Computed values

compound  system  method  remark  result
cubic gallium(III) phosphide  complex formed by Mg incorporated on the Ga sublattice and a vacancy on the P sublattice, charge +2, atom: P with 3 Ga at 2.32 to 2.36 Å and 1 Mg at 2.41 Å, 2.4 Å from the defect  r²SCAN  -  Bader charge of P (ground state) -1.10 e; change in the Bader charge of P (from the perfect crystal) -0.30 e
a-HfO2 with OH coverage of 6.7 nm⁻²  P atom (in C4H10O3P; bonded to 3 O and C) of reacted BuPO3H2 (split into C4H10O3P (on Hf) and H (on O)), coverage 0.42 per nm²  r2SCAN on r2SCAN+rVV10 geometries  one small patch, and a learned potential made the glass; other products may be lower  Bader charge of P (ground state) 3.51 e; Bader charge of P (with the core hole, counting its charge) 2.85 e; adsorbate's gain of Bader electrons with the core hole (which overstates the charge transfer) 0.18